With PET-OMat-S (machine-learned potential), we obtain for GaAlSc₆N₂ [Fm-3m, no. 225] a bulk modulus K of 108 GPa. With PET-OMAD-S+D3(BJ) (machine-learned potential), we obtain for Zn₃Mg₂SeTe₄ [R3m, no. 160] a G_VRH of 15.75 GPa, a Young's modulus (Voigt–Reuss–Hill average) of 42.69 GPa, an elastic stiffness coefficient c11 of 76.83 GPa, an elastic stiffness coefficient c12 of 38.44 GPa, an elastic stiffness coefficient c13 of 32.83 GPa and an elastic stiffness coefficient c33 of 80.22 GPa.